Computed values

YNi₂Si₂ in I4/mmm was studied in r2SCAN, where its average energy of a set of vacancies equals 2.06 eV.

Within r2SCAN, Fe2Al3Si3 in P21/c is found to have an average energy of a set of vacancies of 1.08 eV.

BaCu7Ga6 in Ibam was studied in r2SCAN, where its average energy of a set of vacancies equals 0.66 eV.

Ni₃Ir₂ in I4/mmm was studied in r2SCAN, where its average energy of a set of vacancies equals 1.56 eV.

NdNi₂Al₅ in Immm was studied in r2SCAN, where its average energy of a set of vacancies equals 1.70 eV.

Within r2SCAN, Ca₃Cu₂Al₇ in R3̄m is found to have an average energy of a set of vacancies of 1.18 eV.

Within r2SCAN, Fe₇Ni in Im3̄m is found to have an average energy of a set of vacancies of 1.90 eV.

Within r2SCAN, PtGe₂ (platinum digermanide) in Pnnm is found to have an average energy of a set of vacancies of 1.68 eV.

Ca₂Ag₃In₅ in Cmc2₁ was studied in r2SCAN, where its average energy of a set of vacancies equals 0.75 eV.

Within r2SCAN, Pt₆ZnIn in Fm3̄m is found to have an average energy of a set of vacancies of 1.16 eV.

Within r2SCAN, FeCo₄Ni₇ in P1̄ is found to have an average energy of a set of vacancies of 1.66 eV.

Within r2SCAN, YRuIn5 in P4/mmm is found to have an average energy of a set of vacancies of 1.17 eV.

MnFe₄Al in P1̄ was studied in r2SCAN, where its average energy of a set of vacancies equals 1.72 eV.

Within r2SCAN, La₂CuSb₄ in P4̄m2 is found to have an average energy of a set of vacancies of 1.41 eV.

Hf₂Ni₃Al₅ in Cmc2₁ was studied in r2SCAN, where its average energy of a set of vacancies equals 1.82 eV.

Within r2SCAN, CoNi₃Si₄ in Pm is found to have an average energy of a set of vacancies of 1.75 eV.

Within r2SCAN, Fe₁₃Sn₃ in Pm3̄m is found to have an average energy of a set of vacancies of 0.68 eV.

Within r2SCAN, ErCu₆Al₆ in Immm is found to have an average energy of a set of vacancies of 1.41 eV.

CuSb in P6₃/mmc was studied in PBEsol, where its average energy of a set of vacancies equals 0.71 eV.

Within r2SCAN, NbNiAl in Amm2 is found to have an average energy of a set of vacancies of 2.23 eV.

Ti₂Si in I4/mcm was studied in r2SCAN, where its average energy of a set of vacancies equals 3.18 eV.

PrAgAl in Pnma was studied in r2SCAN, where its average energy of a set of vacancies equals 1.28 eV.

Within r2SCAN, LaIr₂Si₂ in I4/mmm is found to have an average energy of a set of vacancies of 1.95 eV.

Ca₃Hg in Pnma was studied in r2SCAN, where its average energy of a set of vacancies equals 1.13 eV.

CaAg4Al in Cmmm was studied in r2SCAN, where its average energy of a set of vacancies equals 0.96 eV.

Within r2SCAN+rVV10, Pr2ZnBi4 in P-4m2 is found to have an average energy of a set of vacancies of 1.07 eV.

Within r2SCAN, Lu3In in P63/mmc is found to have an average energy of a set of vacancies of 1.53 eV.

LaCoGe in P4/nmm was studied in r2SCAN, where its average energy of a set of vacancies equals 1.52 eV.

B2 YAu in Pm3̄m was studied in r2SCAN, where its average energy of a set of vacancies equals 1.11 eV.

Fe₃GaSi₂ in P6/mmm was studied in r2SCAN, where its average energy of a set of vacancies equals 2.20 eV.

Zr₂CuAl₅ in I4/mmm was studied in r2SCAN, where its average energy of a set of vacancies equals 1.63 eV.

V₂WOs in Fm3̄m was studied in r2SCAN, where its average energy of a set of vacancies equals 2.47 eV.